DFT results

Task: estimate the r²SCAN+rVV10 result for HfO2 with the monoclinic P21/c structure and dual cation substitution by Sr (3.12%) and Mo (3.12%) (fully relaxed, single Hf30SrMoO64 SQS).
Answer: mean qB(Sr) 1.58 e, mean qB(Hf) 2.72 e, mean qB(Mo) 2.84 e and mean qB(O) -1.34 e